crystal & case & theory & remark & result \\
\hline
an antiparallel bilayer of boron phosphide sliding from Ab Ba to Ab Cb stacking & sites lettered from the bottom, anions in capitals & DFT (LDA) & not checked against measurements; the LDA lacks long-range dispersion & interlayer binding energy (in Ab Cb stacking) 11.37 meV/Å² \\
bilayer of GaSe-type GaInS2 (S-In-Ga-S from the bottom) on ZrS2 sliding from AbC AccA to AbC BaaB stacking & stacking listed bottom to top, anions in uppercase, layers strained to a common in-plane lattice constant & r2SCAN+rVV10 & not checked against measurements & interlayer binding energy (in AbC AccA stacking) 16.13 meV/Å²; ΔE$_{s}$ per unit cell, starting from AbC AccA stacking 19.69 meV per unit cell; interlayer sliding barrier per unit area leaving AbC AccA stacking 1.667 meV/Å²; sliding barrier out of AbC BaaB stacking 7.08 meV per unit cell \\
bilayer of α-In2Se3-type Ga2S3 (fourfold side down) sliding from AbBcA BcCaB to AbBcA CaAbC stacking & stacking written from the bottom layer up, anion sites capitalized & rev-vdW-DF2 & not checked against measurements; this method probably binds layers somewhat too strongly & interlayer binding energy (in AbBcA BcCaB stacking) 16.73 meV/Å² \\
AbA-CaC-AbA polytype of 3-layer MoS$_{2}$ & stacking written from the bottom layer up, anion sites capitalized & optB86b-vdW & not checked against measurements; this method probably binds layers somewhat too strongly & per-interface interlayer cohesive energy 25.17 meV/Å² \\
7-layer WS$_{2}$ with AbA BcB CaC AbA BcB CaC AbA stacking & stacking written from the bottom layer up, anion sites capitalized & optB86b-vdW & not checked against measurements; this method probably binds layers somewhat too strongly & per-interface interlayer cohesive energy 25.16 meV/Å² \\
a bilayer of MoSiGeN4 (N-Ge-N-Mo-N-Si-N from the bottom) on MoSi2N4 sliding from AbBcBbA BaAcAaB to AbBcBbA CbBaBbC stacking & sites lettered from the bottom, anions in capitals, strained to a common lattice & rev-vdW-DF2 & not checked against measurements; this method probably binds layers somewhat too strongly & interlayer binding energy (in AbBcBbA BaAcAaB stacking) 24.00 meV/Å²; sliding barrier (out of AbBcBbA BaAcAaB stacking) 35.33 meV per unit cell; sliding barrier per area (out of AbBcBbA BaAcAaB stacking) 4.759 meV/Å²; sliding barrier (out of AbBcBbA CbBaBbC stacking) 0.92 meV per unit cell \\
a parallel bilayer of MoSi2N4 sliding from AbBcBbA BcCaCcB to AbBcBbA CaAbAaC stacking & sites lettered from the bottom, anions in capitals & rev-vdW-DF2 & not checked against measurements; this method probably binds layers somewhat too strongly & interlayer BE 22.80 meV/Å²; sliding energy barrier 11.37 meV per unit cell; lateral sliding barrier divided by the in-plane cell area 1.557 meV/Å² \\
1L-WS$_{2}$ on 2L-MoS$_{2}$ (AbA CaC AbA stacking) & stacking listed bottom to top, anions in uppercase, layers strained to a common in-plane lattice constant & optB86b-vdW & not checked against measurements; this method probably binds layers somewhat too strongly & per-interface interlayer cohesive energy 25.12 meV/Å² \\